First-principles data

At the DFT-HSE06 level, U2(PO4)3 [Cc] shows a calculated band gap of 1.79 eV.
At the DFT-HSE06 level, Cs2AgCuCl4 [Fddd] shows a calculated band gap of 3.65 eV.